{"formula": "Ga5Al3P2As6", "sg": "Pm, no. 6", "case": "P_Al× center (site 3 of 3), 32-atom cell, from the pure elements", "xc": "r2SCAN+D3(BJ)", "remark": "doubtful: it includes the strain energy of another functional's geometry", "E_f [eV]": 3.13}
{"formula": "Zr6NO", "sg": "R-3, no. 148", "case": "V_N× center, 32-atom cell, from the pure elements", "xc": "HSE06", "remark": "doubtful: it includes the strain energy of another functional's geometry", "E_f [eV]": 3.96}
{"formula": "FePd8", "sg": "I4/mmm, no. 139", "case": "O_i× center, 27-atom cell, Fe-rich", "xc": "PBEsol", "E_f [eV]": 0.98}
{"formula": "SnSi6", "sg": "C2/m, no. 12", "case": "V_Si× center (site 6 of 6), 42-atom cell, Sn-rich", "xc": "vdW-DF-cx", "remark": "doubtful: it includes the strain energy of another functional's geometry", "E_f [eV]": 1.64}